First-principles data

crystal  symmetry  method  remark  result
WNi₂Ag  P4/mmm  PBEsol  -  mean ρ0 × λ over crystal directions 8.556 10⁻¹⁶ Ω m²; resistivity–mean free path product in the basal plane 7.834 10⁻¹⁶ Ω m²; ρ0λ along c 10.49 10⁻¹⁶ Ω m²; Voigt-Reuss-Hill Poisson ratio ν_VRH 0.329; longitudinal sound velocity vl (polycrystalline) 4.915 km/s; polycrystalline shear wave velocity 2.482 km/s
Hf2PdN  R3m  PBEsol  -  mean ρ0 × λ over crystal directions 17.31 10⁻¹⁶ Ω m²; resistivity–mean free path product in the basal plane 12.85 10⁻¹⁶ Ω m²; ρ0λ along c 56.58 10⁻¹⁶ Ω m²; Voigt-Reuss-Hill Poisson ratio ν_VRH 0.325; longitudinal sound velocity vl (polycrystalline) 4.680 km/s; polycrystalline shear wave velocity 2.382 km/s
MoAgNi2  I-4m2  PBEsol  -  mean ρ0 × λ over crystal directions 12.04 10⁻¹⁶ Ω m²; resistivity–mean free path product in the basal plane 9.358 10⁻¹⁶ Ω m²; ρ0λ along c 28.14 10⁻¹⁶ Ω m²; Voigt-Reuss-Hill Poisson ratio ν_VRH 0.369
AuAg₂In  I4/mmm  PBEsol  -  mean ρ0 × λ over crystal directions 9.914 10⁻¹⁶ Ω m²; resistivity–mean free path product in the basal plane 9.206 10⁻¹⁶ Ω m²; ρ0λ along c 11.72 10⁻¹⁶ Ω m²; Voigt-Reuss-Hill Poisson ratio ν_VRH 0.393
Y₂LiSn  P4/mmm  PBEsol  -  mean ρ0 × λ over crystal directions 16.49 10⁻¹⁶ Ω m²; resistivity–mean free path product in the basal plane 14.79 10⁻¹⁶ Ω m²; ρ0λ along c 21.41 10⁻¹⁶ Ω m²; Voigt-Reuss-Hill Poisson ratio ν_VRH 0.243; longitudinal sound velocity vl (polycrystalline) 4.375 km/s; polycrystalline shear wave velocity 2.549 km/s
Hf2TaAu  P4/mmm  r2SCAN  doubtful  mean ρ0 × λ over crystal directions 10.20 10⁻¹⁶ Ω m²; resistivity–mean free path product in the basal plane 8.683 10⁻¹⁶ Ω m²
TiCuAl2  P4/mmm  PBEsol  -  mean ρ0 × λ over crystal directions 13.09 10⁻¹⁶ Ω m²; resistivity–mean free path product in the basal plane 15.66 10⁻¹⁶ Ω m²; ρ0λ along c 9.853 10⁻¹⁶ Ω m²; Voigt-Reuss-Hill Poisson ratio ν_VRH 0.235; longitudinal sound velocity vl (polycrystalline) 6.985 km/s; polycrystalline shear wave velocity 4.111 km/s
CuInSb  P3m1  PBEsol  -  mean ρ0 × λ over crystal directions 9.298 10⁻¹⁶ Ω m²; resistivity–mean free path product in the basal plane 9.711 10⁻¹⁶ Ω m²; ρ0λ along c 8.569 10⁻¹⁶ Ω m²; Voigt-Reuss-Hill Poisson ratio ν_VRH 0.382; longitudinal sound velocity vl (polycrystalline) 3.185 km/s; polycrystalline shear wave velocity 1.391 km/s
Sc₂SbSe  R3m  PBEsol  -  mean ρ0 × λ over crystal directions 18.80 10⁻¹⁶ Ω m²; resistivity–mean free path product in the basal plane 14.74 10⁻¹⁶ Ω m²; ρ0λ along c 41.83 10⁻¹⁶ Ω m²; Voigt-Reuss-Hill Poisson ratio ν_VRH 0.273; longitudinal sound velocity vl (polycrystalline) 4.923 km/s; polycrystalline shear wave velocity 2.752 km/s
ScZrP₂  P4/mmm  BEEF-vdW  -  mean ρ0 × λ over crystal directions 13.98 10⁻¹⁶ Ω m²; resistivity–mean free path product in the basal plane 14.53 10⁻¹⁶ Ω m²; ρ0λ along c 12.98 10⁻¹⁶ Ω m²; Voigt-Reuss-Hill Poisson ratio ν_VRH 0.238; longitudinal sound velocity vl (polycrystalline) 6.971 km/s; polycrystalline shear wave velocity 4.088 km/s